DFT results

We ran DD-r²SCAN on a lutetium dopant on a hafnium site (Lu_{Hf}) in monoclinic HfO2 (spin state with total moment 2 μB for defect charge +1 and 1 μB for defect charge 0) (remark: the same atoms are lower as another defect; such values missed their lab check) and found that its E_em^vert (e⁻ capture, initial q = +1) is 4.66 eV.